{"formula": "initially clean AlN(10-10) with 1.1 nm⁻² of N replaced, each by 3 Br", "case": "surface unit cell of 0.93 nm²", "xc": "r2SCAN+rVV10", "remark": "from a provisional projection", "pre-modification mean ICOHP of the back bonds to N that survive, at surface Al that becomes bonded to 1 added Br [eV]": -5.94, "mean ICOHP of the intact Al–N back bonds after modification, for surface Al bonded to 1 added Br [eV]": -5.74}